First-principles data

Crystal; Space group; Case; Theory; Remark; Result
isolated Zn adatom on Mo(100); -; -; transition-state theory on RPBE with PBEsol's prefactor; the same calculation in r2SCAN+rVV10 missed its lab check on barriers; "jump rate per path along the easiest diffusion direction at 25 °C 620 s⁻¹; jump rate per path along the easiest diffusion direction at 100 °C 60000 s⁻¹; jump rate per path along the easiest diffusion direction at 250 °C 1.1e+07 s⁻¹; jump rate per path along the easiest diffusion direction at 400 °C 2e+08 s⁻¹"
diamond cubic Si; -; Pt_Si–Zn_Si pair, charge -1, spin 1/2, about Cs symmetry, nucleus: Zn with 3 Si at 2.35 to 2.37 Å and 1 Pt at 2.54 Å, part of the defect, 2.54 Å from the atom with the most spin; r2SCAN on HSE06 geometries; sensitive to the k-mesh; "eQV_zz/h (⁶⁷Zn) 38.0 MHz; integrated spin magnetization in the atom's Voronoi volume 0.022 electrons"
Si(001)–Si3N4 interface; -; "N atom (bonded to 3 Si at 1.74 to 1.80 Å; 3.4 Å from the defect's centre; 2.5 Å into the amorphous Si3N4 from the interface) at an N vacancy (charge -1; 3.2 Å into the amorphous Si3N4 from the interface) in a stack"; r2SCAN ΔSCF on HSE06 geometries; "atoms' shifts narrowly missed their lab check; one small model of the interface"; N 1s CLS vs. mean BE inside defect-free a-Si3N4 -1.07 eV
amorphous GaZnO_x (Ga/Zn = 2/1); -; "O atom (neighbours Ga at 1.81 Å (which has 4 O), Ga at 1.84 Å (5 O), Zn at 2.06 Å (4 O); 3.53 Å from the defect) at an O vacancy (charge 0; the missing O was bonded to 2 Ga and 1 Zn; nearest metals Ga at 1.4 Å, Ga at 1.6 Å, Zn at 2.4 Å, Ga at 3.1 Å and Ga at 3.3 Å)"; HSE06 on r2SCAN geometries; "such values missed their lab check; a learned potential made the glass"; "C_Q(¹⁷O) -4.87 MHz; quadrupolar asymmetry 0.77"
clean Pd(111); -; "In atom (in CH3In; bonded to C, and to 3 Pd of the surface) of reacted InMe3 (split into CH3In (on Pd) and 2 × CH3 (on Pd)), adsorbate coverage of 0.95 per nm²"; r2SCAN on r2SCAN+rVV10 geometries; other products may be lower; "ground-state Bader charge of In 0.93 e; Bader charge on In in the core-hole state, including the charge of the hole 1.00 e; adsorbate Bader electron gain in the core-hole state (overstates charge transfer) 0.94"
4H-SiC (P63mc) with Mg on 1.56% of the C sites (7.6×10²⁰ cm⁻³); -; periodic array of neutral dopants, site beside 4 Si (hexagonal), at the undoped r2SCAN lattice, site symmetry m, no spin-orbit coupling; r²SCAN; "not checked against measurements; another form is close in energy, and other methods may prefer it"; "calculated mean energy of the majority-spin in-gap impurity band above the valence band maximum 1.43 eV; calculated offset from the valence band maximum to the bottom of the majority-spin in-gap dopant band 1.15 eV; calculated energy from the top of the valence band to the top of the majority-spin impurity band within the bandgap 1.68 eV; occupancy of the majority-spin in-gap impurity band 100 %; Mg character of the majority-spin in-gap impurity band 6 %; total projected weight on Mg's neighbors of the in-gap impurity states in the majority spin channel 37 %"
AlSb:Si (F-43m, [Si] = 1.1×10²¹ cm⁻³, 6.25% of the Al sublattice); -; periodically repeated neutral impurity, at the pure host's r2SCAN+rVV10 lattice constants, SOC not included; r²SCAN; "not checked against measurements; its carriers are neither clearly free nor bound"; "host-core-aligned shift of the valence band maximum (VBM) with doping -0.046 eV; spectral weight P_Km(k) of the valence band edge state 99 %; percentage contribution of silicon to the valence band maximum (VBM) 0.7 %"
wet-etch step in which aqueous HF2⁻ breaks the Mo-O bond of the MoO3 cluster model MoO2(OH)-OMoO2OH; -; with 6 extra explicit water molecules and 1 M etchant, route where the new group first attaches to the metal; PBE0-D3(BJ)/SMD//B3LYP-D4; "this method missed its lab check; includes the metal's uptake of water; the metal may hold too few waters; forms with a further bridge, which can be much lower, were left out"; "Gibbs free energy of association of the separated reactants into the reactant complex at 25 °C -20.7 kJ/mol; ΔG‡(TS1) vs. separated reactants (Mo–F formation, 25 °C) 1.1 kJ/mol; ΔG of the first intermediate (bond unbroken, new non-aqua ligand on the metal) vs. separated reactants at 25 °C -40.2 kJ/mol; G_rel of the second TS (H transfer and Mo–F bond formation, 25 °C, zero at the isolated reactants) -22.9 kJ/mol; G_rel of intermediate 2 after coordination of a new non-water ligand to the metal and before bond cleavage (25 °C, reference: separated reactants) -47.1 kJ/mol; G_rel of the 3rd TS (Mo-O bond-breaking step, T = 25 °C, zero at isolated reactants) -16.5 kJ/mol"
2×1 reconstructed Si0.5Ge0.5(100) surface, each dimer atom bearing one H, with O added at a density of 3.3 per square nanometre; -; recoil ejection of SiHO from the surface, one trajectory at a recoil energy of 11.79 eV, collective outward-normal kick to SiHO including bridging ligands, 1 Si-Ge, 1 Si-O and 1 O-Si surface bonds, Si 1.36 Å below the highest atom, 1.22 nm² cell, 0 K; r2SCAN molecular dynamics; -; "restoring force on SiHO at 7.86 fs 7.44 eV/Å; restoring force on SiHO at 16.75 fs 6.14 eV/Å; restoring force on SiHO at 28.75 fs 3.31 eV/Å; restoring force on SiHO at 43.75 fs 2.00 eV/Å; restoring force on SiHO at 63.25 fs 1.21 eV/Å; restoring force on SiHO at 88.75 fs 0.39 eV/Å"
Si DB backed by three C atoms near the 4H-SiC(1-100)/SiO2 interface; -; 0.2 Å into the 4H-SiC from interface 1, total charge 0, reaction: Si• + HF → Si-F + H; r2SCAN+rVV10; "one path at one site in one model; the released atom ends up bonded, not free; a higher saddle may be missing; not checked against measurements"; activation barrier in the forward direction 0.84 eV
ZrSiO4; I41/amd; P_Si–Va_O pair, charge 0, spin 1/2, about Cs symmetry, nucleus: O with 1 P at 1.63 Å and 2 Zr at 2.16 to 2.25 Å, 4.31 Å from the atom with the most spin, mean of 2 alike; PBEsol on HSE06 geometries; -; "¹⁷O A_iso -29.2 MHz; ¹⁷O dipolar hyperfine coupling T (A∥ = a_iso + 2T) -2.97 MHz; ¹⁷O quadrupole coupling constant -4.38 MHz; integrated spin magnetization in the atom's Voronoi volume 0.022 electrons"
ZB InP; -; Sb_In, most stable geometry for each charge state; r²SCAN; -; isotropic elastic dipole in charge state 0 (positive for lattice expansion) 5.3 eV
monoclinic ZrO2; P21/c; C_O–Ge_Zr pair, charge +1, spin 1/2, on the O site with 4 Zr at a mean 2.21 Å, about C1 symmetry, nucleus: C with 1 O at 1.41 Å, 1 Ge at 1.90 Å and 2 Zr at 2.33 to 2.72 Å, part of the defect and with the most spin; DD-PBE0 on HSE06 geometries; this charge is never the stable one; "isotropic ¹³C hyperfine coupling constant 97.0 MHz; axial component b of the carbon-13 hyperfine tensor (A∥ = a + 2b) 67.5 MHz; integrated spin magnetization in the atom's Voronoi volume 0.716 electrons"
clean Ir(111); -; "C atom (in C11H10Co2O5; bonded to O and Co; one of 3 alike) of the adsorbed product of the step CCTBA → CO* + C11H10Co2O5* (CCTBA dissociates at its Co-C bond), adsorbate coverage of 0.98 per nm²"; PBEsol ΔSCF on r2SCAN+rVV10 geometries; "its lab check passed, but had no case like this; the product may have lower forms; a charge-transfer final state, so the main line may lie higher"; C 1s core-level binding energy (CLBE, Fermi-level reference, aligned to one measured peak) 286.23 eV
2-atom Ti cluster on the bare GaN(10-10) surface; -; lowest-energy geometry found, no chemical reaction with the support; r2SCAN+rVV10; "this method missed its lab check; the intact adatom is only metastable; rests on an intact structure that is metastable against reacting with the surface"; "energy gain per atom on clustering of isolated adatoms (positive if clustering is favourable) 0.16 eV; binding energy of one atom to the rest of the adsorbed cluster, relative to an isolated adatom (positive if bound) 0.33 eV"
gaseous MnCp(CO)2(N2); -; name: dicarbonyl(cyclopentadienyl)(dinitrogen)manganese; ωB97M-V//ωB97X-D3(BJ); -; "Mn 3d AO contribution to the ionized MO (vertical ionization) 74 %; C 2p AO contribution to the ionized MO (vertical ionization) 12 %; N 2p AO contribution to the ionized MO (vertical ionization) 7 %; O 2p AO contribution to the ionized MO (vertical ionization) 5 %; RMS radius of the orbital vacated by vertical ionization 1.5 Å"
V_O migration along the (111) twin boundary of monoclinic HfO2; -; with charge +2; r²SCAN; "this method missed its lab check; no finite-size charge correction; the two grains differ in potential"; "[1-10] migration barrier 1.92 eV; migration activation energy in-plane, at right angles to [1-10] 1.92 eV; lowest activation energy for migration along the boundary minus that in the bulk 1.12 eV"
gaseous MoCl2(OH); -; name: dichloro(hydroxo)molybdenum; binary-encounter-Bethe (BEB) theory on G0W0 levels//ωB97X-D3(BJ); not checked against measurements; "total electron ionization (EI) cross-section maximum 14.1 Å²; electron energy at the peak of the ionisation cross section 72 eV"
chlorine diffusion along the CSL heterointerface of Mo(110) and Ru(0001); -; 15:16 surface cells in registry, relative rotation 24.7°, ruthenium strained by 3% and 0.9%; r²SCAN; "this method missed its lab check; an idealized interface"; "migration energy of the Cl–vacancy pair on Mo sites along [-111] 2.13 eV; migration energy of the Cl–vacancy pair on Mo sites along [1-12] 2.13 eV; chlorine interstitial or interstitialcy migration barrier in the [-111] direction 1.35 eV; chlorine interstitial or interstitialcy migration barrier in the [1-12] direction 1.35 eV"
amorphous 5:1:3 indium-gallium-zinc oxide; -; "O atom (bonded to 2 In and 2 Zn; 3.03 Å from the defect) at an O vacancy holding one H (charge +1; as H on metal; the missing O was bonded to 2 In and 2 Zn; nearest metals Zn at 1.9 Å, Zn at 2.0 Å, In at 2.2 Å, In at 2.4 Å and Ga at 3.3 Å)"; LAK on r2SCAN geometries; "such values missed their lab check; a learned potential made the glass"; C_Q(¹⁷O) 2.32 MHz
alpha-Al2O3; R-3c; Ta_Al, charge -1, spin 3/2, about C3 symmetry, nucleus: O with 3 Al at 1.79 to 1.92 Å and 1 Ta at 2.11 Å, 2.11 Å from the atom with the most spin, mean of 3 alike; HSE; -; "smallest-magnitude principal value of the ¹⁷O hyperfine tensor -0.78 MHz; intermediate-magnitude principal value of the ¹⁷O hyperfine tensor -2.05 MHz; largest-magnitude principal value of the ¹⁷O hyperfine tensor 4.73 MHz; core spin-polarisation contribution to A_iso(¹⁷O) 1.71 MHz"
reaction Rh(acac)(cod)(g) + 67/2 O3(g) → Rh(s) + 13 CO2(g) + 67/2 O2(g) + 19/2 H2O(g); -; acac: acetylacetonate, cod: 1,5-cyclooctadiene; r2SCAN+rVV10//rev-vdW-DF2; this method missed its lab check, putting depositions too far uphill; "ΔE_el for the reaction -128.61 eV; reaction free energy at 200 °C with each gas at 1 bar -143.23 eV; reaction free energy at 300 °C with each gas at 1 bar -146.38 eV; reaction free energy at 400 °C with each gas at 1 bar -149.45 eV"
gas-phase silylation Ir(hfac)(CO)2 + Si2H6 → Ir(SiH3)(CO)2 + SiH3OC(CF3)(CHC(CF3)(O)); -; hfac: hexafluoroacetylacetonate; transition-state theory with Eckart tunneling on ωB97M-V//ωB97X-D3(BJ); not checked against measurements; "base-10 logarithm of the limiting high-pressure rate constant k_∞ in cm³ molecule⁻¹ s⁻¹ at 100 °C -25.1; base-10 logarithm of the limiting high-pressure rate constant k_∞ in cm³ molecule⁻¹ s⁻¹ at 200 °C -23.0; base-10 logarithm of the limiting high-pressure rate constant k_∞ in cm³ molecule⁻¹ s⁻¹ at 300 °C -21.5; base-10 logarithm of the limiting high-pressure rate constant k_∞ in cm³ molecule⁻¹ s⁻¹ at 400 °C -20.5"
rutile SnO2; P42/mnm; Rh_Sn, most stable geometry for each charge state; HSE; "the supercell may bias an open shell's anisotropy; not checked against measurements"; "(0/-1) charge transition level above the VBM at -1.5% hydrostatic volume change 2.266 eV; (0/-1) charge transition level above the VBM at +1.5% hydrostatic volume change 2.151 eV; defect level E(0/-1) − E_v, (001) biaxial strain of -2% 2.338 eV; defect level E(0/-1) − E_v, (001) biaxial strain of +2% 2.097 eV; ε(0/-1) − E_VBM under [100] uniaxial stress at -1% strain 2.222 eV; ε(0/-1) − E_VBM under [100] uniaxial stress at +1% strain 2.197 eV"
interstitial Co in amorphous Ge2As3Se5; -; q = +2, midgap Fermi level, mean over the most stable site in each supercell; HSE06 on r2SCAN geometries; "not checked against measurements; a learned potential made the glass; the guest binds to a flaw of the glass in some cells"; solution energy relative to an isolated Co atom -2.77 eV
4H-SiC; -; Mg_Si–Sc_Si pair, 4H polytype, charge -1, Cs symmetry, local vibrational mode: the highest of 3, mostly of atoms other than the defect's Mg, in a phonon gap; RPBE at r2SCAN's lattice; "its lab check passed, but had no case like this; the ground state's spin is unsure"; harmonic wavenumber 697 1/cm
freestanding (001)-oriented ZrO2 thin film 6 cation layers thick, cut from the ferroelectric orthorhombic Pca2_1 phase; -; polarization along c, 1×2 surface cell, positive and negative polar surfaces bearing 2 OH⁻ and 2 H⁺ respectively, In-doped (2 on Zr sites, with 1 O vacancy, per 53 Å² cell), dopants in the surface cation layer on the negative side; r2SCAN+rVV10; not checked against measurements; solution energy per indium atom from bixbyite In2O3, releasing monoclinic ZrO2 -0.134 eV per In
Zn dopant at the coincidence-matched Ru(0001)–Ti(0001) heterointerface; -; one impurity atom per 1.01 nm², near-coincidence match of 16:13 surface cells, in-plane rotation 13.9°, misfit accommodated by straining the titanium 2.2% and 2.2%; r²SCAN; "not checked against measurements; an idealized interface, with no sites tried inside the Ti; the conductor would break within itself first"; ΔE_seg^s, bulk Ru substitutional site → Ru fracture surface (negative if segregation is favored) -1.27 eV
γ-InSe; R3m; Sn_Se, 3a site, CN = 3 (In), d_avg = 2.65 Å; HSE; -; "d_min(Sn–Se), q = +2 2.82 Å; displacement of Sn from the lattice site in charge state +2 2.63 Å"
amorphous In-Ga-Zn oxide (In:Ga:Zn = 5:1:6); -; "O atom (bonded to 3 In and 1 Zn; 2.71 Å from the defect) at interstitial H (charge -1; as H on metal; nearest metals Zn at 1.6 Å, In at 2.0 Å, In at 3.3 Å, In at 3.3 Å and Zn at 3.4 Å)"; HSE06 on r2SCAN geometries; "such values missed their lab check; a learned potential made the glass; usually not the lowest form at this charge"; C_Q(¹⁷O) 2.26 MHz
parallel-plate capacitor of wurtzite-type Al0.67Sc0.33N(0001) with both W(110) plates grounded; -; 8 cation planes thick, ordered alloy with zigzag chains of the rarer cation, bcc W strained to fit the film, abrupt single-domain model, with 1/3 N added for each outermost cation at its top interface, polarized away from the top interface; LDA on r2SCAN+rVV10 geometries; the same calculation in HSE06 missed its lab check; "electron barrier height for polarization directed away from the interface 0.94 eV; n-type SBH (polarization into the interface) 1.16 eV; p-type Schottky barrier with polarisation pointing away from the interface 1.85 eV; hole barrier height for polarization directed toward the interface 1.62 eV"
Al7BN8; Cm; Ba_Al, alloy with ordered site occupancy, 4b crystallographic site with 4 adjacent nitrogen atoms, 1.90 Å away on average; HSE; "the host's gap may be too narrow; not checked against measurements"; "(+3/+2) charge transition level above the VBM 0.60 eV; (+3/+2) charge transition level below the CBM 4.44 eV; (+2/0) charge transition level above the VBM 1.35 eV; (+2/0) charge transition level below the CBM 3.69 eV"